DFT results

When the reaction [Sn(C6H4O2)(OH)2(H2O)2] + C6H6O2 ⇌ [Sn(C6H4O2)2(H2O)2] + 2 H2O in aqueous solution (ligand, in any protonation state: catecholate) is calculated with ωB97M-V/C-PCM//B3LYP-D4 with no outer waters (remark: not checked against measurements, and ωB97M-V/SMD's mean absolute error on binding constants is 9.3 log units), the log10 of the equilibrium constant at 25 °C is 0.8.

We ran r2SCAN-D4/SMD//B3LYP-D4 with 12 explicit outer waters on the aqueous equilibrium [WO2(C2H4NO2)(OH)2]⁻ + C2H5NO2 ⇌ [WO3(C2H4NO2)(C2H5NO2)]⁻ + H2O (ligand, in any protonation state: glycinate) (remark: not checked against measurements, and ωB97M-V/SMD's mean absolute error on binding constants is 2.5 log units) and found that its log10 of the equilibrium constant at 25 °C is -0.4.

We ran r2SCAN-D4/SMD//B3LYP-D4 with 12 explicit outer waters on the reaction of [Hf(C5H7O2)(OH)3(H2O)] with C5H8O2 in water to give [Hf(C5H7O2)2(OH)2(H2O)] and H2O (ligand, in any protonation state: acetylacetonate) (remark: not checked against measurements, and ωB97M-V/SMD's mean absolute error on binding constants is 2.5 log units) and found that its log10 of the equilibrium constant at 25 °C is 7.5.